DFT results

compound, symmetry, case, theory, result
Ti3GaC2, P63/mmc, (10-11) surface, r2SCAN meta-GGA, γ_surf 2.30 J/m2
europium monosilicide, "Cmcm, no. 63", -, r2SCAN meta-GGA, magnetization M 3.58 μB/atom
L12 MgPt3, -, (111) surface, r2SCAN meta-GGA, γ_surf 1.60 J/m2
Cu2ZnSiTeSe3, P1, -, HSE06+D3, atomic volume 21.7 Å3/atom
ZrPtZn5, "P4/mmm, no. 123", (113) surface, r2SCAN meta-GGA, work function 3.95 eV
ThNi2Al3, P6/mmm, -, r2SCAN meta-GGA, square root of the Fermi-surface average of v_F² 5.87 10⁵ m/s; Drude plasma frequency for E ∥ a 5.01 eV; b-axis plasma energy ħω_p 5.01 eV; Drude plasma frequency for E ∥ c 4.28 eV
α-Zr5Si4, -, single tin impurity atom, r2SCAN meta-GGA, enthalpy of dissolution per Sn atom -0.12 eV; ΔH_sol(Sn) at saturation 0.58 eV; Sn impurity relaxation volume Ω_rel 9.6 Å^3
NaGdO2, I41/amd, -, HSE06 hybrid DFT, calculated band gap 5.45 eV
AgZn2InTe4, I-42m, (102) surface, the study of adsorption in HSE06+D4 (starting from r2SCAN+rVV10's structures), energy change on oxygen adsorption using the HSE06 hybrid functional with Grimme's D4 dispersion 1.98 eV; energy change on sulfur adsorption using the HSE06 hybrid functional with Grimme's D4 dispersion 0.55 eV; HSE06+D4 adsorption energy difference (O minus S) 1.432 eV
Zn3Al2Te6, "P1, no. 1", -, r2SCAN+rVV10, atomic volume 29.6 Å3/atom
titanium monoarsenide, "P63/mmc, no. 194", interstitial nickel (Ni_i), r2SCAN meta-GGA, Ni–host binding energy for a single guest atom 0.06 eV; effective volume of one added nickel atom 7.7 Å^3; change in total magnetic moment of the cell on adding one Ni atom 0.00 μB
Cd3O2S, "Cc, no. 9", -, HSE06 hybrid DFT, atomic volume 18.8 Å3/atom
IrSi7O16, "C2, no. 5", -, r2SCAN meta-GGA, calculated band gap 1.33 eV
AgCdVO4, "Pnma, no. 62", -, r2SCAN meta-GGA, density ρ 5.94 g/cm^3; signed distance to the hull of all other phases (positive above) -21 meV per atom; cohesive energy per atom 4.60 eV atom⁻¹
TiPt8, "I4/mmm, no. 139", -, r2SCAN+rVV10, area fraction of {001} facets in the Wulff shape 2.4 %
Ti2WGa, P4/mmm, "(110) surface, slab: large", r2SCAN meta-GGA, adsorption energy E_ads of F at the r2SCAN level -2.46 eV